Simulation summary

Within r2SCAN, from the Fermi surface, MgHfBi (space group I4/mmm) is found to have a mean plasma frequency of 3.80 eV.

Y2Ga2I (space group P63/mmc) was studied in r2SCAN+rVV10, where its net moment equals 0.00 μB per atom.